According to CCSD(T)//ωB97X-D3(BJ), the vapor-phase elimination of atomic F from CrO2F2 to give CrO2F (remark: not checked against measurements; some of this molecule's thresholds have a large triples correction; spin-contaminated) has a BDE(0 K) of 4.75 eV. According to PBEsol ΔSCF on r²SCAN+rVV10 geometries, a surface Zn atom (bonded to 3 O, and to C of the adsorbate; 1.7 Å below the adsorbate-free surface's top heavy atom) beside reacted MgCp2 (split into C5H5Mg (on O and Zn) and C5H5 (on In)) on InGaZnO4 (amorphous, bare surface) (coverage 0.86 per nm²) (remark: its lab check passed, but had no case like this; one small patch, and a learned potential made the glass; other products may be lower) has a Zn 2p3/2 relative binding energy (substrate line set to zero) of 0.37 eV. At the RPBE level, diffusion of the interstitial O along the Σ3 (112)[1-10] symmetric tilt grain boundary in CsCl-type IrAl (remark: not checked against measurements) shows an energy change on moving the defect from bulk IrAl to the boundary (negative if energetically favourable) of -1.79 eV. According to DFT (LDA), antipolar orthorhombic (Pbca) ZrO2 with Ti on 12.5% of the cation sites (stress-free, one quasi-random Zr28Ti4O64 cell) (remark: not checked against measurements) has a total energy difference with respect to the polar Pca2_1 polymorph of -9.7 meV per formula unit. At the DFT (PBEsol) level, monoclinic (P21/c) Hf0.5Zr0.5O2 with Sc on 6.25% of the cation sites, compensating vacancies on 1.56% of the O sites and uncompensated vacancies on 1.56% of the O sites (stress-free, one quasi-random Hf15Zr15Sc2O62 cell) (remark: not checked against measurements) shows a total energy difference with respect to the polar Pca2_1 polymorph of -48.8 meV per formula unit. According to optB86b-vdW, a 3-layer MoSe2 nanosheet with AbA–BcB–CbC interlayer registry (sites lettered from the bottom, anions in capitals) (remark: not checked against measurements) has an interplanar spacing across the van der Waals gap between layers 1 and 2 from the bottom of 3.169 Å and an interplanar spacing across the van der Waals gap between layers 2 and 3 from the bottom of 3.175 Å. At the LAK + Boltzmann transport with a constant mean free path level, β-Cu4Ti (r2SCAN structure, axes b < a < c) (remark: the same calculation in r2SCAN missed its lab check; a component's sign depends on the scattering that is assumed) shows an ordinary Hall coefficient R0 at 295 K in a weak field parallel to a (negative for electron-like carriers) of -0.847 ×10⁻¹⁰ m³/C, an ordinary Hall coefficient for B ∥ b and ωcτ ≪ 1 at 295 K (RH < 0 for electrons) of 0.400 ×10⁻¹⁰ m³/C, a 295 K low-field ordinary Hall coefficient (B along c, electrons negative, holes positive) of 0.380 ×10⁻¹⁰ m³/C and an ordinary Hall coefficient R0 in the weak-field limit at 295 K, averaged over directions (negative for electron-like carriers) of -0.022 ×10⁻¹⁰ m³/C. At the r²SCAN+rVV10 level, the reaction O-H* + Ru(EtCp)2 → O-Ru(EtCp)* + EtCpH (Ru(EtCp)2 = bis(ethylcyclopentadienyl)ruthenium) at a full inhibitor layer of acetic acid (bound by AcOH + OH* → C2H3O2* + H2O; 0.7 per nm²) on SiOCH model surface of methylated a-SiO2 (2.8 Si-CH3/nm², 1.4 OH/nm²) (1.45 nm² cell) (remark: one patch of a glass that a learned potential made; the slab may have a lower form) shows a transition-state Bader charge of the reacting O atom of -1.45 e, a transition-state Bader charge of the reacting H atom of 0.43 e, a transition-state Bader charge of the reacting Ru atom of 0.80 e and a transition-state Bader charge of the reacting C atom of -0.19 e. According to ωB97M-V/SMD//B3LYP-D4, the second TS of H3PO4-promoted hydrolytic Si–N bond scission in aqueous Si(NH2)2F-NH2 (a molecular model of silicon nitride) (3 further explicit waters, etchant at 1 mol/L, associative path; at this point: 2 H transfers) has a WBI(Si–N_leaving) of 0.65, a central Si atomic charge (IAO) of 1.85 e and an IAO charge on the leaving N of -0.91 e. According to ωB97M-V//ωB97X-D3(BJ), gaseous Ir(OH)2 (name: dihydroxoiridium) has a proportion of Ir 5d character in the extra electron's orbital in the optimised anion structure of 99 % and an excess-electron orbital RMS radius (optimised anion) of 1.1 Å. According to RPBE on rescaled r²SCAN geometries, a freestanding nanowire (growth direction [110], diameter 1.57 nm) of copper (Cu) in Fm-3m, cubic (43 atoms per repeat, 300 K, current along the wire) (remark: not checked against measurements) has a ballistic Landauer conductance of 28.1 G₀, a ballistic conductance per unit cross-sectional area of 1.06 ×10¹⁵ S/m², a (G_bal/A)/(G_bal/A)_bulk of 0.949 and a ratio of electrical conductivity to that of the bulk for a common constant relaxation time of 0.882. According to PBEsol + Landauer transport, the Σ3 (110) twist grain boundary in bcc Ta (remark: the same calculation in r2SCAN missed its lab check) has an AR of 0.497 fΩ m², a mean probability of electron backscattering at the interface of 46.6 % and a Landauer conductance per unit cross-sectional area of 0.9383 ×10¹⁵ S/m². According to RPBE//rev-vdW-DF2, Al(CH3CH(CH2)CH3)2* + TiCl4* → Al(CH3CH(CH2)CH3)2Cl* + TiCl3* on the Al-terminated γ-TiAl(110) surface (remark: this method puts whole depositions too far uphill; may include the slab's own magnetism) has a reaction energy with each species adsorbed separately of 0.24 eV. According to LAK on r²SCAN geometries, an O atom (bonded to 2 In, 1 Ga and 2 Zn at 1.97 to 2.60 Å) in amorphous In-Ga-Zn oxide (In:Ga:Zn = 2:2:1) (defect-free, quenched sample 3) (remark: such values missed their lab check; a learned potential made the glass) has a NQCC C_Q for ¹⁷O of -2.36 MHz. According to r²SCAN-D4//ωB97X-D3(BJ), the gas-phase insertion NbBr5 + SiCl2 → Nb(SiBrCl2)Br4 (remark: the same calculation in ωB97M-V missed its lab check on transition metals' reaction enthalpies) has a ΔHr(T = 298 K) of -138.2 kJ/mol. At the transition-state theory on optB88-vdW//r²SCAN+rVV10 level, MoO2Cl2 adsorbed on hydroxylated m-ZrO2(-111) surface (4.5 bridging OH/nm²) (1.33 nm² cell, gas at 10 Pa) (remark: not checked against measurements; includes a rearrangement of the surface) shows a log10(equilibrium coverage) of the molecularly adsorbed species at 250 °C, as a fraction of sites and with reactions neglected of 0.0. At the CCSD(T)//ωB97X-D3(BJ) level, the NH2 + NH2 dissociation channel of the isolated N2H4 molecule (parent molecule: hydrazine) (remark: not checked against measurements) shows a BDE(0 K) of 2.68 eV. At the HSE06 + transition-state theory with a kT/h prefactor level, O vacancy in the vicinity of the a-InGaZn4O7/a-Al2O3 interface (0.2 Å into the amorphous InGaZn4O7 from interface 2, total charge +1, reaction: H in the O vacancy → the vacancy + H on a nearby anion) (remark: one path at one site in one model; may include a change elsewhere in the stack; not checked against measurements) shows a log10 of the ZPE-corrected forward rate constant in s⁻¹ at 125 °C of -6.3 and a log10 of the ZPE-corrected forward rate constant in s⁻¹ at 400 °C of 1.8. At the r²SCAN-D4//ωB97X-D3(BJ) level, the gas-phase dissociation ZrF2(NMe2)2 → ZrF2(NMe2) + NMe2 (remark: not checked against measurements) shows a BDE(0 K) of 3.52 eV. At the r²SCAN-D4//ωB97X-D3(BJ) level, the gas-phase dissociative electron attachment e⁻ + CrBr → Cr⁻ + Br (remark: not checked against measurements; includes a large, rough spin-orbit shift) shows a 0 K thermochemical limit for the reaction of 2.95 eV. At the ωB97M-V//ωB97X-D3(BJ) level, gaseous Zr(NMe2)3⁺ (cation of: tris(dimethylamido)zirconium) shows a spin multiplicity of the ground state of 1. According to r²SCAN+rVV10, atomic Cl adsorbed on bare Si(100), with buckled dimers (p(2×2)) (coverage 0.85 per nm²) has a slab deformation energy of 0.45 eV, an adsorbate-surface interaction energy E_int at the adsorbed geometry of -4.50 eV, an Ec^nl contribution to E_ads of -0.09 eV, a zero-point energy change upon adsorption (ΔZPE) of 0.03 eV and a largest harmonic wavenumber of the adsorbed species of 524 1/cm. At the RPBE//rev-vdW-DF2 level, decomposition of surface-bound CH to atomic C and H on the silicon-terminated (110) facet of Mo5Si3 (remark: not checked against measurements) shows a reaction energy with each species adsorbed separately of 0.69 eV. According to DFT (r2SCAN), tantalum at the coincidence-lattice interface of molybdenum (110) with the nitrogen-terminated (0001) face of WC-type TaN (most stable site, one solute atom per 1.05 nm², matched at 15:14 surface cells, rotated by 0.4°, TaN strained by 1.4% and -0.7%) (remark: an idealized interface, with no sites tried inside the TaN) has a smallest Ta-N spacing around the Ta solute of 2.16 Å, a smallest Ta-Mo spacing around the Ta solute of 2.67 Å, a nearest Ta neighbour distance from the Ta solute of 2.85 Å, a Bader charge of the Ta solute of 1.34 e and an atomic volume of the Ta solute (Voronoi) of 13.9 Å3.